| Formula | Space group | Functional | Volume [Å³/atom] |
|---|---|---|---|
| Mn3Pd2Au | P4/mmm | DFT-r2SCAN | 15.3 |
| Sc4RuPd3 | P4/mmm | DFT-r2SCAN | 17.4 |
| orthorhombic Al2Ga9Mg3 | Immm, no. 71 | DFT-r2SCAN | 18.2 |
| orthorhombic As4La3Pd4 | Immm, no. 71 | DFT-r2SCAN | 21.3 |
| tetragonal AlCu2GaS4 | I-4, no. 82 | DFT-r2SCAN | 18.5 |
| orthorhombic F8MoRb3 | Cmc2_1, no. 36 | r²SCAN+U | 17.2 |
| tetragonal MgNi2Ti2 | P4/mbm, no. 127 | DFT-r2SCAN | 14.6 |
| orthorhombic AgF5Fr | Immm, no. 71 | DFT-r2SCAN | 18.6 |